monoclinic HfO2 (P21/c), W_Hf center, charge -1, spin 3/2, about C1 symmetry, nucleus: O with 3 Hf at 2.12 to 2.26 Å and 1 W at 2.22 Å, 2.22 Å from the atom with the most spin by r2SCAN on HSE06 geometries -> ¹⁷O quadrupole coupling constant -1.04 MHz, atomic spin population (Voronoi partitioning) 0.079 electrons
α-quartz SiO2 (P3221), Se on O's site, charge +1, spin 1/2, about C1 symmetry, nucleus: O with 2 Si at 1.62 Å, 3.12 Å from the atom with the most spin by r2SCAN on HSE06 geometries -> ¹⁷O quadrupole coupling constant -5.08 MHz, atomic spin population (Voronoi partitioning) 0.033 electrons